Simulation summary

At the r2SCAN+rVV10 level, the reaction SiMe3(NMe2) → C5H14NSi* + H* (by C-H scission, on the surface's metal atoms; SiMe3(NMe2) = (dimethylamino)trimethylsilane) on W(110) with a (2×1) array of threefold-coordinated O adatoms at a coverage of 0.5 ML (A = 1.13 nm² per cell) shows a q<sub>B</sub>(reacting C, TS) from Bader charge analysis of 0.63 e and a q<sub>B</sub>(reacting H, TS) from Bader charge analysis of -0.42 e.

According to r2SCAN+rVV10, the reaction Ru(tmm)(CO)3 → C7H5O3Ru* + H* (by C-H scission; Ru(tmm)(CO)3 = tricarbonyl(trimethylenemethane)ruthenium) at a full inhibitor layer of isopropanol (bound by iPrOH → C3H7O* + ½ H2; 3.8 per nm²) on bare Ru(0001) (1.57 nm² cell) has a q<sub>B</sub>(reacting C, TS) from Bader charge analysis of -0.39 e and a q<sub>B</sub>(reacting H, TS) from Bader charge analysis of -0.03 e.

At the r2SCAN+rVV10 level, the reaction Hf(NMe2)4 → C8H23HfN4* + H* (by C-H scission; Hf(NMe2)4 = tetrakis(dimethylamido)hafnium) at a full inhibitor layer of pyridine (bound by pyridine → C5H4N* + ½ H2; 4.6 per nm²) on Mo(110) (clean surface) (A = 1.54 nm² per cell) shows a q<sub>B</sub>(reacting C, TS) from Bader charge analysis of 0.48 e and a q<sub>B</sub>(reacting H, TS) from Bader charge analysis of -0.30 e.

According to r2SCAN+rVV10, the reaction C-H* + RuO4 → C-(RuO4·H)* at a full inhibitor layer of butyltrihydroxysilane (bound by Si(nBu)(OH)3 → SiC4H11O3* + H*; 2.8 per nm²), less one molecule per cell, on methyl-terminated amorphous SiO<sub>2</sub> with residual OH (2.8 Si-CH<sub>3</sub> and 1.4 OH per nm²), a model of SiOCH (A = 1.45 nm² per cell) (remark: one patch of a glass that a learned potential made; the slab may have a lower form) has a q<sub>B</sub>(reacting C, TS) from Bader charge analysis of -0.88 e and a q<sub>B</sub>(reacting H, TS) from Bader charge analysis of 0.44 e.